Sc₃NiGa₂Al₃ in P-62m by DFT-r2SCAN → a-axis lattice constant 6.618 Å, unit cell dimension c 4.032 Å, density ρ 4.494 g cm⁻³, average nearest-neighbour interatomic distance 2.615 Å
YScIn₂N₄ in R-3m, +0.8% strain applied along the [0001] axis by DFT-PBEsol → a-axis lattice constant 3.322 Å, unit cell dimension c 31.76 Å, density ρ 6.887 g cm⁻³, average nearest-neighbour interatomic distance 2.318 Å, minimum first-shell distance around Sc 2.272 Å, maximum distance from Sc to its first-shell neighbors 2.272 Å
BaZn₂P₂ in Fmmm by DFT-r2SCAN → a-axis lattice constant 6.732 Å, b-axis lattice constant 6.232 Å, unit cell dimension c 9.788 Å, density ρ 5.339 g cm⁻³, average nearest-neighbour interatomic distance 2.725 Å, mean P–neighbor distance (4 nearest neighbors) 2.567 Å
CeY₃Ag₂ in P4/mmm by DFT-PBEsol → a-axis lattice constant 3.540 Å, unit cell dimension c 11.82 Å, density ρ 6.976 g cm⁻³, average nearest-neighbour interatomic distance 3.141 Å, mean Ce–neighbor distance (12 nearest neighbors) 3.438 Å
MnRe₃Ga₄Si₄ in I4mm, +1.5% strain applied along the [110] axis by DFT-r2SCAN → a-axis lattice constant 4.494 Å, unit cell dimension c 15.93 Å, density ρ 10.38 g cm⁻³, average nearest-neighbour interatomic distance 2.531 Å, minimum first-shell distance around Ga 2.571 Å, maximum distance from Ga to its first-shell neighbors 3.207 Å
Ta₄Nb₄NiPd₃ in I4mm, external pressure of 1.5 GPa by DFT-r2SCAN → a-axis lattice constant 4.621 Å, unit cell dimension c 18.48 Å, density ρ 12.39 g cm⁻³, average nearest-neighbour interatomic distance 2.716 Å, minimum first-shell distance around Nb 2.789 Å, maximum distance from Nb to its first-shell neighbors 3.298 Å
VPbO₂ in R-3m by DFT-PBEsol → a-axis lattice constant 3.093 Å, unit cell dimension c 20.61 Å, density ρ 8.465 g cm⁻³, average nearest-neighbour interatomic distance 2.138 Å, minimum first-shell distance around O 2.023 Å, maximum distance from O to its first-shell neighbors 2.023 Å
TaTi₄C₅ in I4/m by DFT-r2SCAN → a-axis lattice constant 6.886 Å, unit cell dimension c 4.363 Å, density ρ 6.941 g cm⁻³, average nearest-neighbour interatomic distance 2.163 Å
MgZn3O4 in I4/mmm by DFT-r2SCAN → a-axis lattice constant 4.254 Å, unit cell dimension c 8.538 Å, density ρ 6.113 g cm⁻³, average nearest-neighbour interatomic distance 2.117 Å
In4As3Sb in Amm2 by DFT-r2SCAN → a-axis lattice constant 4.399 Å, b-axis lattice constant 8.820 Å, unit cell dimension c 12.45 Å, density ρ 5.541 g cm⁻³, average nearest-neighbour interatomic distance 2.669 Å
wurtzite BeS by DFT-r2SCAN → a-axis lattice constant 3.437 Å, unit cell dimension c 5.666 Å, density ρ 2.353 g cm⁻³, average nearest-neighbour interatomic distance 2.109 Å, minimum first-shell distance around S 2.109 Å, maximum distance from S to its first-shell neighbors 2.119 Å [experimental value: BeS (cubic, F-43m): density 2.37 g/cm³ (theoretical density)]
C40 VSi₂ in P6₂22 by DFT-r2SCAN → a-axis lattice constant 4.532 Å, unit cell dimension c 6.321 Å, density ρ 4.746 g cm⁻³, average nearest-neighbour interatomic distance 2.472 Å, minimum first-shell distance around Si 2.463 Å, maximum distance from Si to its first-shell neighbors 2.649 Å [experimental value: a = 4.571 Å (hexagonal), density 4.5 g/cm³ (hexagonal)]
BaAg5 in P6/mmm by DFT-r2SCAN → a-axis lattice constant 5.870 Å, unit cell dimension c 4.567 Å, density ρ 8.245 g cm⁻³, average nearest-neighbour interatomic distance 2.934 Å [experimental value: a = 5.71, c = 4.64 Å (D2d)]
PdNi3Si4 in Amm2, +2% biaxial strain in the (100) plane by DFT-r2SCAN → a-axis lattice constant 3.207 Å, b-axis lattice constant 6.275 Å, unit cell dimension c 9.701 Å, density ρ 6.715 g cm⁻³, average nearest-neighbour interatomic distance 2.364 Å, minimum first-shell distance around Si 2.345 Å
ScTiAl₆ in P-6m2 by DFT-r2SCAN → a-axis lattice constant 5.666 Å, unit cell dimension c 4.698 Å, density ρ 3.238 g cm⁻³, average nearest-neighbour interatomic distance 2.787 Å
Pt3TeSSe4 in P3m1, -1% biaxial strain in the (0001) plane by r²SCAN+D3(BJ) → a-axis lattice constant 3.716 Å, unit cell dimension c 15.96 Å, density ρ 9.227 g cm⁻³, average nearest-neighbour interatomic distance 2.510 Å, minimum first-shell distance around S 2.461 Å, maximum distance from S to its first-shell neighbors 2.461 Å